Simulation summary

crystal  space group  system  method  remark  result
(1 1 0) ZnPt2Si2 surface  C2/m  16.5 Å thick layer  r2SCAN meta-GGA  doubtful: it includes the strain energy of another functional's geometry  surface energy 1.32 J/m2
Ti5Hf5Ge6  Amm2  neutral hafnium vacancy (next to 5 Ge, 5 Hf and 5 Ti), 32-atom simulation cell  r2SCAN meta-GGA  -  density of states within about 0.4 eV of the Fermi level 0.570 states/eV per atom
PdPtTe3S  P3m1  two-dimensional crystal, layer count 2  HISS+SOC  doubtful  work function 4.50 eV
tetradymite-type Bi2Te2Se  R-3m  magnesium substituting for bismuth, 1 out of 14  r²SCAN+D3(BJ)  -  substitution energy -0.86 eV
(0 1 0) ZrBa2Li2S5 surface  C2/m  8.0 Å thick layer  r2SCAN meta-GGA  -  electron affinity 2.62 eV
In2AgSbTe2  I-4m2  -  r2SCAN meta-GGA  -  bulk modulus 42 GPa
MoWS2Se2  P-6m2  phosphorus substituting for sulfur, 1 out of 8  r²SCAN+D3(BJ)  -  lattice constant a 3.247 Å; lattice constant c 12.48 Å; mean distance from the doped site to its 3 nearest neighbours 2.419 Å; change in volume per atom -0.777 %
SrAg6As2  P4/mmm  Cu substituting for Ag (site 1 of 3), 1 in 24  r2SCAN meta-GGA  -  substitution energy 0.46 eV
In2GaAs3  Pm  Sn substituting for As (site 3 of 6), 1 in 12  DFT (PBEsol)  -  calculated gap between filled and empty levels 0.000 eV
(0 1 0) Ga3ZnY4 surface  Imm2  8.6 Å thick layer  r2SCAN meta-GGA  -  surface energy 1.35 J/m2
MnFe2Ga  Fm-3m  (110) surface, 7.9 Å film  DFT-LDA  not the ground state; doubtful: it includes the strain energy of another functional's geometry  surface energy 3.05 J/m2
(11-20) Al5PAsSb3 surface  R3m  8.4 Å thick layer  DFT-LDA  doubtful: it includes the strain energy of another functional's geometry  surface energy 0.73 J/m2